Calculated properties

When LaRh<sub>2</sub>P<sub>2</sub> in #129 is calculated with r2SCAN, at 300 K with vibrations, the volume at 300 K with vibrations by r2SCAN is 17.15 Å³ per atom.
We ran r2SCAN on tetragonal TaRu and found that its bulk modulus is 270 GPa.
We ran r2SCAN+rVV10 on Bi<sub>3</sub>InS<sub>6</sub> in #11 and found that its density is 6.33 g/cm³, its energy above competing phases is 45 meV/atom and its cohesive energy is 3.35 eV/atom.
We ran HSE06 on Cd<sub>2</sub>SnSiP<sub>4</sub> in #82 and found that its calculated band gap is 2.04 eV.
When Gd(CN2)F in Cmcm is calculated with r2SCAN, the shear modulus is 50 GPa and the Young's modulus is 126 GPa.
When M-YTaO<sub>4</sub> is calculated with HSE06, the magnetic moment is 0.00 μB per atom.
When PdAsSe in #198 is calculated with r2SCAN+rVV10, the spin polarisation of the current, negative for the minority spin is 0.00 %, the root-mean-square Fermi velocity is 4.16 10⁵ m/s, the lowest plasma frequency of any direction is 3.61 eV, the resistivity times mean free path is 17.3 10⁻¹⁶ Ω m², the resistivity times mean free path, along the best axis is 17.3 10⁻¹⁶ Ω m² and the resistivity times mean free path, along the worst axis is 17.3 10⁻¹⁶ Ω m².
When ZnBeO<sub>2</sub> in #122 is calculated with PBEsol, with HSE06's band energies, the acoustic phonons' share of the electrons' resistance, to the nearest 5% is 10 %, the momentum relaxation time of electrons is 43 fs, the electron mobility from full matrix elements, along the best axis is 200 cm²/(V s), the size of the Seebeck coefficient with 10¹⁸ electrons per cm³, by that model is 320 μV/K, the electrons' density-of-states mass on HSE06's bands is 0.39 mₑ and the electron mobility in the basal plane, where the crystal is tetragonal, trigonal or hexagonal is 200 cm²/(V s).
We ran Boltzmann equation in r2SCAN on SrPd<sub>3</sub>O<sub>6</sub> in #65 and found that its share of the lattice thermal conductivity that is tunnelling between modes at 300 K by the Boltzmann equation in r2SCAN is 0.51 % and its mean width of the phonons, as a share of their frequency, at 300 K by the Boltzmann equation in r2SCAN is 0.56 %.
When Sr<sub>2</sub>LaSbO<sub>6</sub> in #14 is calculated with G0W0 with the Bethe-Salpeter equation (from r2SCAN) (remark: estimated for the indirect exciton, with the direct one at 5.64 eV), the calculated optical gap by G0W0 and the Bethe-Salpeter equation is 5.46 eV.
We ran r2SCAN+rVV10 on Sc<sub>5</sub>As<sub>2</sub>Se<sub>4</sub>(131) surface in #12 and found that its work function is 3.85 eV.
We ran r2SCAN on chalcopyrite LiAlTe<sub>2</sub> and found that its lattice thermal conductivity in its best direction at 300 K by the Boltzmann equation in r2SCAN is 8.63 W/(m K) and its rise in the lattice thermal conductivity in r2SCAN at 300 K with one isotope of each element is 4.35 %.